Calculated properties

unsupported (010) nanosheet comprising 6 cationic layers of m-Hf0.5Zr0.5O2 (P21/c), 27 Å² in-plane cell with alternate Hf and Zr layers, 2 O replaced by 2 × 2 F at each of the two surfaces by r2SCAN+rVV10 (remark: not checked against measurements) -> avg. cation Bader charge, cation layer no. 1 from higher-vacuum-level surface 2.75 e, avg. cation Bader charge, cation layer no. 2 from higher-vacuum-level surface 2.66 e, avg. cation Bader charge, cation layer no. 3 from higher-vacuum-level surface 2.66 e, avg. cation Bader charge, cation layer no. 4 from higher-vacuum-level surface 2.66 e, avg. cation Bader charge, cation layer no. 5 from higher-vacuum-level surface 2.67 e, avg. cation Bader charge, cation layer no. 6 from higher-vacuum-level surface 2.77 e